First-principles data

Within PET-OMat-S (machine-learned potential), C₂N₂NbTa₃ (space group P-6m2) is found to have a C44 of 134.9 GPa, a Hill-averaged Poisson ratio of 0.265, a polycrystalline longitudinal sound velocity of 6.420 km s⁻¹, a S-wave velocity of the polycrystalline material of 3.632 km s⁻¹ and an elastic Debye temperature θ_D of 536.2 K.

CS₃Sc₄ (space group I4/mmm) was studied in SevenNet-l3i5 (machine-learned potential), where its C44 equals 50.58 GPa, its Hill-averaged Poisson ratio equals 0.245, its polycrystalline longitudinal sound velocity equals 7.212 km s⁻¹, its S-wave velocity of the polycrystalline material equals 4.189 km s⁻¹ and its elastic Debye temperature θ_D equals 541.7 K.

FeZn₄Zr₅ (space group P4/mmm) was studied in PET-OMat-S (machine-learned potential), where its C44 equals 24.33 GPa, its Hill-averaged Poisson ratio equals 0.385, its polycrystalline longitudinal sound velocity equals 4.529 km s⁻¹, its S-wave velocity of the polycrystalline material equals 1.962 km s⁻¹ and its elastic Debye temperature θ_D equals 251.2 K.

GeTaV (space group P4/nmm) was studied in PET-OMat-S (machine-learned potential), where its C44 equals 81.38 GPa and its Hill-averaged Poisson ratio equals 0.386.